MgZrPtCu (F-43m, no. 216) / r²SCAN / DOS at EF: 0.61 per eV per atom
Ti6RuAs2 (P-62m, no. 189) / r²SCAN / DOS at EF: 0.88 per eV per atom